{"formula": "EuNiSi₂", "sg": "#63", "xc": "DFT (r2SCAN)", "volume [Å³/atom]": 17.2}
{"formula": "Ac₂PbSb", "sg": "#166", "xc": "DFT (r2SCAN)", "volume [Å³/atom]": 40.1}
{"formula": "EuThF₆", "sg": "#187", "xc": "DFT (r2SCAN)", "volume [Å³/atom]": 13.7}
{"formula": "Ag5Au3Sn4O12", "sg": "P-62m", "xc": "DFT (r2SCAN)", "volume [Å³/atom]": 14.6}